MACE-MPA-0 (machine-learned potential) run on In2GaP3 (Cm), neutral Ga vacancy (site 1 of 2), 36-atom cell, from the pure elements finished: E_form = 2.6 eV